DFT results

Compound & Space group & System & Functional & Result \\
\hline
trigonal Ag2CeN2 & P-3m1, no. 164 & -1.2% (0001) biaxial strain & optB88-vdW & average DOS within approximately ±0.2 eV of the Fermi level 0.235 states/eV per atom \\
orthorhombic C3H3IO2 & Cmce, no. 64 & pressure: 1 GPa & HSE06+D3(BJ) & average electron effective mass 1.67 m_e \\